formula  space group  case  theory  remark  highest Γ-point phonon frequency [1/cm]
MgY3C  Pm-3m  -  DFT-LDA  without LO-TO splitting  246
La₂TeTl  Cmcm  -  PET-MAD-S 1.6 (machine-learned potential)  without LO-TO splitting  140
VCu  Pm-3m  -  r2SCAN meta-GGA  without LO-TO splitting  201
K2TaBiO6  Fm-3m  -  rev-vdW-DF2  without LO-TO splitting  811
V2Mn  I4/mmm  -  HISS  without LO-TO splitting  426
BaHgPH  P4/nmm  -  PET-MAD-S 1.6 (machine-learned potential)  without LO-TO splitting  777
stannite Cu2HgGeTe4  I-42m  -  SevenNet-0 (machine-learned potential)  without LO-TO splitting  180
B₂CaO₆Ti  R3̄c  -  HISS+SOC  without LO-TO splitting  1285
Ag₂CdSnTe₄  I4̄2m  with the lattice vectors of CuAg₂SnTe₄  DFT (PBEsol)  without LO-TO splitting  206
CdZn7S5Se3  P3m1  -  DFT (PBEsol)  without LO-TO splitting  338
yttrium hypocarbide electride  -  -  DFT (PBEsol)  without LO-TO splitting  396
FeRu3Ga12  Amm2  +1.2% biaxial strain in the (001) plane  r2SCAN meta-GGA  without LO-TO splitting  333
AlAsGa₂Sb₂  P3m1  +2.25% strain along the [0001] axis, no transverse cell relaxation  r2SCAN meta-GGA  without LO-TO splitting  320
CoFe₂NiP₄Pd₄  I4̄2m  +4.5% shear deformation between [100] and [001]  r2SCAN meta-GGA  without LO-TO splitting  457
SW₂  P4/nmm  -  r²SCAN+D3(BJ)  without LO-TO splitting  299
PtSrTa  P4/nmm  -  HSE06 hybrid DFT  without LO-TO splitting  186
3R-TaSe2  R3m  at 6 GPa  BEEF-vdW  without LO-TO splitting  255
B19′ NiTi  -  -2% strain applied along the [100] axis  DFT (PBEsol)  without LO-TO splitting  251
RuRh2Pt  I-4m2  +1.5% uniaxial strain along [001]  r2SCAN meta-GGA  without LO-TO splitting  208
GeO₈Sn₃  C2/m  -  r2SCAN meta-GGA  without LO-TO splitting  784
MgSe₂Sn  R3̄m  -  PET-OMAD-S (machine-learned potential)  without LO-TO splitting  229
AlB₂Ga₂N₅  Imm2  at 4 GPa  rVV10  without LO-TO splitting  982
Ru₃W  Cmmm  with the lattice vectors of WMo₃  r2SCAN meta-GGA  without LO-TO splitting  152
InY₂Zn  P4/mmm  -2.4% strain applied along the [001] axis  r2SCAN meta-GGA  without LO-TO splitting  163